According to DFT (PBE), AlLa2O6Y (P4/mmm) (remark: doubtful: it includes the strain energy of another functional's geometry) has a formation enthalpy of -3.1 eV atom⁻¹.

According to DFT (r2SCAN), C4HfMoSi2 (P3m1) has a formation enthalpy of 0.0 eV atom⁻¹.

At the DFT (LDA) level, Ga3In5Se8 (P3m1) (remark: doubtful: it includes the strain energy of another functional's geometry) shows a formation enthalpy of -0.5 eV atom⁻¹.

At the DFT (PBEsol) level, C3HfMoTa (P-3m1) (ordered, space group P-3m1, 0% unlike pairs) shows a formation enthalpy of -0.5 eV atom⁻¹.